First-principles data

[transition-state theory on RPBE with r2SCAN+rVV10's prefactor] isolated Al adatom on Cu(100) under 3% biaxial tensile strain (remark: not checked against measurements; the prefactor is assumed, and may be tenfold off): rate per path of exchange with a surface atom (25 °C) = 1.1e+08 s⁻¹, rate per path of exchange with a surface atom (100 °C) = 9.9e+08 s⁻¹, rate per path of exchange with a surface atom (250 °C) = 1.2e+10 s⁻¹, rate per path of exchange with a surface atom (400 °C) = 5e+10 s⁻¹